PBE0-D3(BJ) gives the gas-phase reaction WF6(OH2) → WF6 + H2O (remark: a ligand is only loosely held) a length of the W-O bond to the dissociating ligand before dissociation of 3.727 Å, a sum of Wiberg-Mayer bond orders to the leaving ligand of 0.00, a sum of Bader atomic charges over the leaving ligand in the reactant of 0.01 e and a bond snapping energy (electronic, unrelaxed fragments) of 8 kJ/mol. PBE0-D3(BJ) gives the gas-phase reaction WOF4(OMe2) → WOF4 + Me2O a length of the W-O bond to the dissociating ligand before dissociation of 2.365 Å, a sum of Wiberg-Mayer bond orders to the leaving ligand of 0.18, a compliance-based force constant of the bond that breaks of 67 N/m, a sum of Bader atomic charges over the leaving ligand in the reactant of 0.07 e and a bond snapping energy (electronic, unrelaxed fragments) of 102 kJ/mol. PBE0-D3(BJ) gives the gas-phase reaction WO2(OEt)2 → WO2(OEt) + OEt a length of the W-O bond to the dissociating ligand before dissociation of 1.856 Å, a sum of Wiberg-Mayer bond orders to the leaving ligand of 0.91, a compliance-based force constant of the bond that breaks of 446 N/m, a sum of Bader atomic charges over the leaving ligand in the reactant of -0.52 e and a bond snapping energy (electronic, unrelaxed fragments) of 469 kJ/mol. PBE0-D3(BJ) gives the gas-phase reaction WCl2(OH)4 → WCl2(OH)3 + OH a length of the W-O bond to the dissociating ligand before dissociation of 1.872 Å, a sum of Wiberg-Mayer bond orders to the leaving ligand of 0.97, a compliance-based force constant of the bond that breaks of 365 N/m, a sum of Bader atomic charges over the leaving ligand in the reactant of -0.48 e and a bond snapping energy (electronic, unrelaxed fragments) of 468 kJ/mol.